Calculated properties

| formula | symmetry | system | method | remark | result |
|---|---|---|---|---|---|
| ordered Zr2In0.5Ga0.5 | #187 | - | PBE | - | electronic DOS in a window of about ±0.4 eV centered on the Fermi energy 0.958 states/eV per atom |
| WTaS3Se | #156 | phosphorus replacing sulfur (site 1 of 3), doped with 16.7% phosphorus | vdW-DF-cx | - | electronic DOS in a window of about ±0.4 eV centered on the Fermi energy 0.249 states/eV per atom |
| CuZnSi2O6 | #8 | - | PBE+D3 | - | electronic DOS in a window of about ±0.4 eV centered on the Fermi energy 0.228 states/eV per atom; spin polarization near E_F -73.21 %; maximum spin magnetic moment on a single atom 0.486 μ_B |
| Al12ScMg16 | #217 | indium replacing magnesium (16-fold site), site fraction 1/16 | PBEsol | - | electronic DOS in a window of about ±0.4 eV centered on the Fermi energy 0.400 states/eV per atom |
| MgCu2-type V2Zr | - | neutral hydrogen interstitial, 24 atoms per supercell | RPBE | doubtful | electronic DOS in a window of about ±0.4 eV centered on the Fermi energy 1.649 states/eV per atom |
| AlB2-type HfB2 | P6/mmm | neutral H interstitial, 24-atom cell | r2SCAN | - | electronic DOS in a window of about ±0.4 eV centered on the Fermi energy 0.122 states/eV per atom |
| Ti2SiGe | Cmmm | - | PBE | - | electronic DOS in a window of about ±0.4 eV centered on the Fermi energy 0.653 states/eV per atom |
| tetragonal LaC2 | I4/mmm | B substituting for C, 1 in 16 | rVV10 | - | electronic DOS in a window of about ±0.4 eV centered on the Fermi energy 0.333 states/eV per atom |
| orthorhombic NiGe | - | (0 1 0) slab, 5.1 Å thick film | WC | - | electronic DOS in a window of about ±0.4 eV centered on the Fermi energy 0.545 states/eV per atom |
| D022 VAl3 | I4/mmm | - | vdW-DF | - | electronic DOS in a window of about ±0.4 eV centered on the Fermi energy 0.249 states/eV per atom |
| WNbTa2O6 | #8 | - | revTPSS | - | electronic DOS in a window of about ±0.4 eV centered on the Fermi energy 0.276 states/eV per atom |
| W2CTa | #166 | bismuth replacing tantalum, site fraction 1/7 | PBE | - | electronic DOS in a window of about ±0.4 eV centered on the Fermi energy 0.526 states/eV per atom |